Calculated properties

HCOOH* → COOH* + H* on Co(0001) by rev-vdW-DF2 (remark: the barrier may be far too high, as the path may not begin at the reactant's lowest pose; the saddle is mainly another motion than the bond's breaking) => magnitude of the transition state's imaginary frequency (rigid slab) 52 cm-1, net Bader charge on the adsorbate in the transition state -0.56 e, zero-point correction to the forward barrier -0.08 eV
CHCCHCHC* → CHCCH* + CHC* on the N-terminated ε-TaN(10-11) surface by rev-vdW-DF2 (remark: the barrier may be far too high, as the path may not begin at the reactant's lowest pose) => magnitude of the transition state's imaginary frequency (rigid slab) 250 cm-1, net Bader charge on the adsorbate in the transition state -2.27 e, zero-point correction to the forward barrier -0.11 eV